Computed values

SnO2 (P3121), (10-10) facet, 7.6 Å thin film / PBE+D3(BJ) / theoretical band gap 1.13 eV; vs measured: SnO2 (P42/mnm): band gap 3.7 eV (n-type)
CoPt, (001)-oriented film, ~9 Å thick ({10-10} of the parent hexagonal lattice), outermost Pt replaced by Rh / DFT-PBEsol / theoretical band gap 0.00 eV
NaYF4 (R-3m), (11-20) facet, 3.9 Å thin film / PBE0@PBE / theoretical band gap 9.41 eV
Rb6PAs (P-6m2) / DFT-PBE / theoretical band gap 0.00 eV
Ti4TaSiGe6 (P2) / LAK / theoretical band gap 0.00 eV
GeSi3 (C2) / DFT-PBE / theoretical band gap 0.00 eV
Se3S (Im-3m) / AM05 / theoretical band gap 0.00 eV
Bi3Sb3Se5S4, 2D slab / DFT-HSE06 / theoretical band gap 1.15 eV
InZnSiN3 (Cc) / GW (G0W0 from PBEsol) / theoretical band gap 2.66 eV
cubic GaAs, (110) facet, 10.2 Å thin film / HSE06@PBE / theoretical band gap 1.41 eV; vs measured: bulk GaAs (cubic, F-43m): band gap 1.4 eV (298 K)
Mg2ZnPd (Fm-3m), (110) facet, 6.9 Å thin film / rev-vdW-DF2 / theoretical band gap 0.00 eV
beta-SiC, (110) facet, hydrogen-terminated film, 6.2 Å thick / HSE06@PBE / theoretical band gap 3.46 eV; vs measured: bulk SiC (3C, F-43m): band gap 2.39 eV
Cs2BrI (P4/mmm) / HSE06@PBE / theoretical band gap 4.87 eV
SnSi3C4 (R3m) / LAK / theoretical band gap 1.26 eV
BeCd2SSe2 (Imm2), (010) facet, 12.3 Å thin film / HSE06@PBE / theoretical band gap 2.19 eV
HFeSe2 (Pnnm), (010) facet, 5.9 Å thin film / vdW-DF-C09 / theoretical band gap 0.00 eV
HfSiO4 (Cmmm), (010) facet, 13.0 Å thin film / r2SCANh / theoretical band gap 3.00 eV; vs measured: bulk HfSiO4 (amorphous): band gap 6.0 eV
Ga2AlAs3 (Imm2), (100) facet, 8.0 Å thin film / HSE06@PBE / theoretical band gap 1.75 eV
In2AlSe3, 2D slab / HSE06@PBE / theoretical band gap 2.75 eV
PbSnO2 (P4mm), 2D slab, 1 layer thick / rev-vdW-DF2 / theoretical band gap 2.40 eV
WCr2Si6 (C222) / DFT-r2SCAN / theoretical band gap 0.40 eV
BeCdHgSe3 (P3m1), (11-20) facet, 8.1 Å thin film / GLLB-SC / theoretical band gap 2.42 eV
Hf6W6Bi3Sb (R3) / DFT-PBE / theoretical band gap 0.00 eV
In2SeS (P3m1), 2D slab, N = 3 layers / HSE06@PBE / theoretical band gap 1.55 eV